Sr2Pt2Sn [C2/c] | DFT (r2SCAN) | imaginary dielectric function ε2 (interband only) at 0.5 eV: 45 | imaginary dielectric function ε2 (interband only) at 0.75 eV: 26 | imaginary dielectric function ε2 (interband only) at 1 eV: 21 | imaginary dielectric function ε2 (interband only) at 1.25 eV: 16 | imaginary dielectric function ε2 (interband only) at 1.5 eV: 20 | imaginary dielectric function ε2 (interband only) at 2 eV: 16